First-principles data

hydrogen-covered 4H-SiC(11-20), neutral B atom on Si's site, 1.07 nm² supercell; rev-vdW-DF2//r2SCAN+rVV10 (remark: r2SCAN+rVV10 missed its lab check; may include the trapping of the dopant's carrier); segregation energy from the fifth atomic layer to the top atomic layer (negative if favourable) -0.61 eV; fifth-to-third atomic layer segregation energy ΔE_seg (negative when energetically favored) 0.02 eV; segregation energy from the fifth atomic layer to the fourth atomic layer (negative if favourable) -0.01 eV; segregation energy from the fifth atomic layer to the top atomic layer, with that site's H gone to the gas as ½ H2 (negative if favourable) -1.83 eV